DFT results

crystal & system & theory & remark & result \\
\hline
R3m InGaZnO4 with 6.25% of the O atoms replaced by Br (3.1×10²¹ cm⁻³) & layered crystal, Ga and Zn never sharing a layer, neutral dopant supercell, 3m site bonded to 1 Ga and 3 Zn, cell not relaxed after doping (undoped r2SCAN lattice), no spin-orbit & HSE06 on r²SCAN geometries & not checked against measurements; the structure may be peculiar to so small a cell & spectral weight kept by the unfolded band (at the Fermi surface) 66 %; share of the band on Br (at the Fermi surface) 1.0 %; share of the band on the replaced atom before doping (at the Fermi surface) 2.5 % \\
O_N-doped cubic BN (F-43m) at 6.25% N-site occupancy (5.3×10^21 cm^-3) & periodic dopants in the neutral charge state, lattice vectors of the r2SCAN-relaxed undoped host, spin-orbit effects omitted & LAK on r²SCAN geometries & not checked against measurements & spectral weight kept by the unfolded band (at the Fermi surface) 66 %; share of the band on O (at the Fermi surface) 9.3 %; share of the band on the replaced atom before doping (at the Fermi surface) 2.0 % \\
CdS:In (wurtzite, P63mc) with In_Cd on 6.25% of the Cd sublattice, 1.2×10²¹ cm⁻³ & periodically repeated neutral impurity, at the pure host's r2SCAN+rVV10 lattice constants, SOC not included & LAK on r²SCAN geometries & not checked against measurements & spectral weight kept by the unfolded band (at the Fermi surface) 67 %; share of the band on In (at the Fermi surface) 26 %; share of the band on the replaced atom before doping (at the Fermi surface) 3.0 % \\
2H-WSe2 (P63/mmc) with 6.25% of the Se atoms replaced by Br (2.0×10²¹ cm⁻³) & ordered uncharged dopants in a bulk layered crystal, r2SCAN+rVV10-optimized lattice of the undoped material, spin-orbit effects ignored & r²SCAN on r²SCAN+rVV10 geometries & not checked against measurements; the band is ill-defined at some k-points & spectral weight kept by the unfolded band (at the Fermi surface) 70 %; share of the band on Br (at the Fermi surface) 4.1 %; share of the band on the replaced atom before doping (at the Fermi surface) 2.3 % \\
Si3Ge (P-4m2) with Tl on 12.5% of the Ge sites (1.5×10²¹ cm⁻³) & ordered alloy, periodic array of neutral dopants, at the undoped r2SCAN lattice, no spin-orbit coupling & HSE06 on r²SCAN geometries & not checked against measurements; the band is ill-defined at some k-points & spectral weight kept by the unfolded band (at the Fermi surface) 66 %; share of the band on Tl (at the Fermi surface) 13 %; share of the band on the replaced atom before doping (at the Fermi surface) 4.2 % \\
heavily tin-doped InAs (F-43m, 1.1×10²¹ dopant atoms/cm³ on 6.25% of the arsenic sites) & periodically repeated neutral impurity, at the pure host's r2SCAN+rVV10 lattice constants, SOC not included & LAK on r²SCAN geometries & not checked against measurements; the band is ill-defined at some k-points & spectral weight kept by the unfolded band (at the Fermi surface) 59 %; share of the band on Sn (at the Fermi surface) 20 %; share of the band on the replaced atom before doping (at the Fermi surface) 4.5 % \\
calcium-doped GaAs (F-43m) with a dopant concentration of 6.9×10²⁰ atoms/cm³ (3.12% of the gallium replaced) & periodic dopants in the neutral charge state, lattice vectors of the r2SCAN-relaxed undoped host, spin-orbit effects omitted & LAK on r²SCAN geometries & not checked against measurements & spectral weight kept by the unfolded band (at the Fermi surface) 68 %; share of the band on Ca (at the Fermi surface) 4.2 %; share of the band on the replaced atom before doping (at the Fermi surface) 0.9 % \\